Computed values

formula  space group  system  theory  remark  result
an extra Na atom in amorphous Ni50Zr50  -  relaxed from the largest voids, mean over sites  RPBE on r2SCAN geometries  not checked against measurements; a learned potential made the glass; other atoms move most in some hops  saddle-point solution energy of the lowest-barrier hop vs. bulk Na 3.06 eV
surface reaction AlH(CH$_3$)$_2$(a) → AlH(CH$_3$)(a) + CH$_3$(a) on Al-terminated Al$_3$Ti(110) with F preadsorbed at 15.0 atoms nm⁻²  -  supercell area of 1.4 nm²  RPBE//rev-vdW-DF2  this method puts whole depositions too far uphill; the surface itself rearranges; an adsorbed state may be short-lived; the layer rearranges into a lower form than its reference; the layer has a lower arrangement that the search missed; may include a further rebuilding of the surface  ΔE$_{rxn}$ (species adsorbed separately) -1.62 eV
TiSi$_2$ (titanium disilicide)  Cmcm  Mn$_\text{Si}$ defect, most favorable crystallographically distinct site, rich conditions limited only by the pure elements or spontaneous vacancies, no other intermetallics or compounds included  PBEsol on r2SCAN geometries  not checked against measurements  dissolution energy of Mn from bulk Mn (Ti-rich) -0.13 eV; dissolution energy of Mn from bulk Mn (Si-rich) 0.87 eV
gaseous Y(OEt)3  -  name: triethoxoyttrium  binary-encounter-Bethe (BEB) theory on G0W0 levels//ωB97X-D3(BJ)  not checked against measurements  total electron impact ionisation cross-section at 10 eV 0.115 Å²; total electron impact ionisation cross-section at 12 eV 1.34 Å²; total electron impact ionisation cross-section at 15 eV 4.09 Å²; total electron impact ionisation cross-section at 20 eV 10.2 Å²; total electron impact ionisation cross-section at 30 eV 19.0 Å²; total electron impact ionisation cross-section at 50 eV 26.6 Å²
clean AlN(10-10) surface  -  ordered monolayer of the thiol C12H23F3S (R-SH → RS* + H*, R = 12,12,12-trifluorododecyl, H* on a surface anion), grafting density 3.24 molecules/nm², 1 per simulation cell  optB88-vdW on rev-vdW-DF2 geometries  not checked against measurements  ΔE$_{rxn}$ per molecule (vs uncoated surface + gas, negative if favourable) -4.43 eV
α-cristobalite SiO$_2$(101) surface with 4.9 single silanol groups per nm²  -  O atom (in C4H10GaO3; bonded to C and O) of the adsorbed product of the step O-GaEt2* + O3 → O-GaEt(CH2CH2-OOOH)* (earlier: GaEt3 binds at O-H and loses Et as C2H6), 0.61 nm⁻² coverage  r2SCAN on r2SCAN+rVV10 geometries  the product may have lower forms  Bader atomic charge q(O) in the electronic ground state -0.55 e
hydroxylated α-Al$_2$O$_3$(0001) surface with 15.3 bridging OH groups per nm²  -  band of the O-H stretch of weakly hydrogen-bonded OH bonded to two Al (one mode per cell) at the reacting site after the step O-MoCl4* + H2O → O-MoCl3(OH)* + HCl (earlier: MoCl5 binds at O-H and loses Cl as HCl), 1.4 nm² surface cell  r2SCAN+rVV10  such values missed their lab check in r2SCAN+rVV10; the product may have lower forms; rough for a hydrogen-bonded group  anharmonic wavenumber ν̃_anh (Morse approximation) 3601 cm⁻¹
initially bare Cu(111), then modified (added O: 9.1 per nm²)  -  recoil ejection of CuO from the surface, kick along the outward normal to the group CuO as a whole with ligands that it shared with its neighbours, which has 6 Cu-Cu, 1 Cu-O and 2 O-Cu bonds to the surface and whose Cu lies 0.75 Å below the highest atom, 0.66 nm² cell at 0 K  r²SCAN  this method missed its lab check on differences between elements' cohesive energies  neutral CuO removal energy at frozen geometry 7.71 eV
Al diffusion along the Σ3(112)[1-10] symmetric tilt GB in fcc Ir  -  -  RPBE  the same calculation in r2SCAN missed its lab check  diffusion barrier of the Al_IrV_Ir pair along [1-10] 1.35 eV; diffusion barrier of the Al_IrV_Ir pair along [11-1] 1.60 eV; activation energy for migration of the Al interstitial or interstitialcy along [1-10] 1.42 eV
the aqueous equilibrium [Sr(C5H7O2)(H2O)6]⁺ ⇌ [Sr(C5H7O2)(OH)(H2O)5] + H⁺  -  ligand, in any protonation state: acetylacetonate  ωB97M-V/SMD//B3LYP-D4 with 12 explicit outer waters  this method missed its lab check; the method's mean absolute error on like measurements is 1.6 log units  negative base-10 logarithm of the acid dissociation constant at 25 °C 14.5; standard Gibbs free energy of reaction at 25 °C 82.7 kJ mol⁻¹
gaseous AlMeF2  -  name: difluoro(methyl)aluminium  binary-encounter-Bethe (BEB) theory on G0W0 levels//ωB97X-D3(BJ)  not checked against measurements  electron energy at the peak of the ionisation cross section 91 eV
MgO  Fm-3m  S on O's site, charge +1, spin 1/2, about D2h symmetry, nucleus: Mg with 5 O at 1.94 to 2.14 Å and 1 S at 2.32 Å, 2.32 Å from the atom with the most spin, mean of 4 alike  PBEsol on HSE06 geometries  the isotropic part lacks core polarization  A$_{iso}$(²⁵Mg) 0.89 MHz; anisotropic ²⁵Mg hyperfine coupling constant b (A∥ = a + 2b) -0.41 MHz
am-Ga$_2$O$_3$  -  O atom (bonded to 4 Ga; to 3 Ga without the defect; 3.25 Å from the defect) at interstitial H (charge -1; as a hydroxyl; nearest metals Ga at 2.4 Å, Ga at 2.5 Å, Ga at 2.7 Å, Ga at 3.3 Å and Ga at 3.3 Å)  r²SCAN  such values missed their lab check; a learned potential made the glass; metals trap two of the electrons; includes a lasting rearrangement of the glass  ¹⁷O NMR quadrupolar coupling parameter C_Q 3.38 MHz; electric field gradient asymmetry parameter 0.63
Al(CH$_3$)$_2$F* → Al(CH$_3$)F* + CH$_3$* on D0₂₃ ZrAl$_3$(110) (Al-terminated)  -  -  harmonic transition-state theory on rev-vdW-DF2  this method missed its lab check on barriers  log10 k$_f$(200 °C) in s⁻¹ 12.7; log10 k$_f$(300 °C) in s⁻¹ 12.7; log10 k$_f$(400 °C) in s⁻¹ 12.7; log10 k$_b$ (s⁻¹ per site, unit coverages) at 300 °C 11.1; log10 of the reaction probability per gas-surface collision at 300 °C 0.0
Si2Cl6 adsorbed on bare GaN(10-10)  -  coverage 1.01 per nm², reacted: split into Si2Cl4 (on Ga and N) and 2 × Cl (on Ga), 2 Si-Cl bonds opened  r2SCAN+rVV10  not checked against measurements; other products may be lower  energy of reactive adsorption from the gas phase, negative for exothermic adsorption -5.22 eV
GaEt3 adsorbed on aminated monoclinic HfO2(001), with 3.8 bridging NH2 and 3.8 bridging OH per nm²  -  coverage 0.95 per nm², intact  r2SCAN+rVV10  the surface is metastable, as it has a lower form  surface deformation energy 0.16 eV; molecular deformation energy on adsorption 0.51 eV; interaction energy of adsorbate and substrate frozen in their adsorbed geometries -1.93 eV; adsorption energy contribution from nonlocal vdW correlation -0.67 eV
reaction Zn(Me-amd)(C$_2$H$_5$)* → Zn(C$_2$H$_5$)* + Me-amd* on Ni(111)  -  Me-amd: N,N'-dimethylacetamidinate  harmonic transition-state theory on r2SCAN+rVV10//rev-vdW-DF2  the same calculation in rev-vdW-DF2 missed its lab check on barriers; no saddle was found on the path  log10 k$_b$ (s⁻¹ per site, unit coverages) at 300 °C 9.0; log10 of the reaction probability per gas-surface collision at 300 °C 0.0
Nb_5 supported on non-terminated Ge(100) with a p(2×2) buckled-dimer structure  -  no chemical reaction with the support  r2SCAN+rVV10  this method missed its lab check; may include a change of the surface itself; an atom lies within the surface; rests on an intact structure that is metastable against reacting with the surface; the flat form isn't level  E(heaped or upright) − E(flat-lying) -1.63 eV
amorphous InGaZnO4 of low density (5.24 g/cm³)  -  O atom (neighbours Zn at 1.91 Å (which has 3 O), In at 2.06 Å (4 O), In at 2.29 Å (6 O); 1.98 Å from the defect) with the most spin in its sphere at an O vacancy with one H 3.8 Å away (charge 0; as H on metal; the missing O was bonded to 1 In and 2 Zn; the metals nearest to the vacant site are Zn at 1.8 Å, In at 1.9 Å, Zn at 2.1 Å, Zn at 2.5 Å and Zn at 3.2 Å)  HSE06 on r2SCAN geometries  not checked against measurements; a learned potential made the glass; this form is never the stable one in HSE06  ¹⁷O isotropic hyperfine coupling constant -69.0 MHz; principal ¹⁷O hyperfine coupling constant of smallest magnitude -44.0 MHz; principal ¹⁷O HFCC (middle in magnitude) -45.0 MHz; largest-magnitude principal value of the ¹⁷O hyperfine tensor -119 MHz
gas-phase dissociative ionization e⁻ + MgCp(CF3) → Mg(CF3)⁺ + Cp + 2 e⁻  -  -  PBE0-D3(BJ)//ωB97X-D3(BJ)  not checked against measurements  thermodynamic threshold (T = 0 K) 11.06 eV
Al$_3$O$_3$N in non-crystalline form  -  one Kr atom, lowest-energy interstitial site of one cell, centre 2.48 Å from the nearest pristine host atom, shortest contact with the host Kr···O 2.75 Å  rev-vdW-DF2 on r2SCAN+rVV10 geometries  not checked against measurements; a learned potential made the glass  ΔE$_{sol}$ (free gas → dissolved state, negative if exothermic) 1.75 eV
Mg at one outermost-plane Si site of the Si-terminated hexagonal MoSi$_2$(10-11) slab  -  -  r2SCAN+rVV10 on rescaled rev-vdW-DF2 geometries  the same calculation in rev-vdW-DF2 missed its lab check on pure metals  Mg_Si defect formation energy with chemical potentials from solid Mg and solid Si 0.19 eV; energy of segregation from the corresponding site 4.5 Å deep to this site (negative if favorable) -1.18 eV
pristine W(110)  -  surface W atom (bonded to 10 W, and to Cl of the adsorbate; 0.1 Å above the adsorbate-free surface's top heavy atom; one of 2 alike) beside intact adsorbed Si(nPr)Cl3, 0.88 nm⁻² coverage  r2SCAN on r2SCAN+rVV10 geometries  at best metastable, as a reacted form is lower  Bader atomic charge q(W) in the electronic ground state 0.06 e; net Bader charge of the core-ionized tungsten atom, core-hole charge included -0.51 e
ZrSiO$_4$ (zirconium silicate)  I4$_1$/amd  H$_\text{i}$-La$_\text{Zr}$, charge -1, spin 1/2, about C1 symmetry, nucleus: Si with 4 O at 1.59 to 1.68 Å, 3.94 Å from the atom with the most spin  HSE  this charge is never the stable one; the isotropic part lacks core polarization  ²⁹Si isotropic hf coupling (A$_{xx}$ + A$_{yy}$ + A$_{zz}$)/3 -6.04 MHz; axial component b of the ²⁹Si hyperfine tensor (A∥ = a + 2b) -0.48 MHz